DFT results

## SrCuTeF in P4/nmm, element: Te
harmonic phonons in HSE06 (as a correction to r2SCAN's) results
root-mean-square displacement of Te along one axis at 0 K by HSE06: 0.0404 Å
root-mean-square displacement of Te along one axis at 298 K by HSE06: 0.111 Å